Crystal, System, Method, Remark, C_Q(¹⁷O) [MHz], EFG asymmetry parameter η
amorphous phase of In-Ga-Zn-O with 3:1:1 cation stoichiometry, "O atom (bonded to 3 In and 1 Zn; 2.81 Å from the defect) at an O vacancy (charge 0; the missing O was bonded to 2 In, 1 Ga and 1 Zn; nearest metals Ga at 1.4 Å, In at 2.0 Å, In at 2.2 Å, Zn at 2.6 Å and Ga at 3.2 Å)", r2SCAN, such values missed their lab check; a learned potential made the glass; it may ionize in a larger cell, -2.28, 0.43